DFT results

PBE+D3(BJ) gives ZnSn3O4 (space group P4mm) a mean electron mass of 0.49 m_e.